1. In5N2PSb2 (Cm): hybrid DFT (HSE06) formation enthalpy 0.1 eV atom⁻¹
2. Cd2ZnSeS2 (Cmc2_1): hybrid DFT (HSE06) ρ 4.873 g/cc, mean NN distance 2.437 Å, lattice constant a 12.28 Å, b 7.147 Å, c 6.729 Å, average nearest-neighbor distance around S (CN = 4) 2.501 Å
3. 2H-WSe2: r2SCAN+D3(BJ) lattice constant a 3.297 Å, c 13.08 Å, ρ 9.219 g/cc, mean NN distance 2.528 Å, minimum distance from Se to its nearest neighbors 2.528 Å, maximum first-shell bond length around selenium 2.528 Å; vs measured: a = 3.282, c = 12.937 Å (2H), density 9.4 g/cm³ (2H)
4. Ba2RuInO6 (Fm-3m), +1.5% biaxial strain parallel to (111), zero out-of-plane strain: hybrid DFT (HSE06) (remark: not the ground state) lowest ω_opt(Γ) (< 0 if imaginary) 61.16 cm-1
5. YNiGe (P6_3/mmc), with the lattice vectors of YNiSi: DFT-PBEsol electronic density of states near the Fermi level (within about 0.2 eV) 0.903 states/eV per atom, maximum atom-resolved spin moment 0.000 μB
6. Ba2MgSbO6 (Fm-3m): hybrid DFT (HSE06) calculated band-gap energy 0.0 eV
7. AuPbAs (R3m): DFT (r2SCAN) (remark: doubtful) one-third of the trace of the high-frequency dielectric tensor 14.43, static refractive index n(0) averaged over directions 3.798
8. hexagonal ZnTiO3, uniaxial strain ∥ [0001]: +2.25%: DFT-PBEsol V/N 10 Å³ per atom
9. CaFe2Si2 (I4/mmm), uniaxial strain ∥ [100]: +1%: hybrid DFT (HSE06) (remark: doubtful) lowest ω_opt(Γ) (< 0 if imaginary) 142.8 cm-1
10. MoCo3Si4 (R3): DFT (r2SCAN) formation enthalpy -0.3 eV atom⁻¹
11. GeTe (Cmcm): rVV10 lowest ω_opt(Γ) (< 0 if imaginary) 27.67 cm-1
12. In2GaTe3 (P-3m1), -2% biaxial strain in the (0001) plane: vdW-DF2 electronic density of states near the Fermi level (within about 0.2 eV) 0.459 states/eV per atom, mean in-plane stress σ∥ (positive = tensile) -1.085 GPa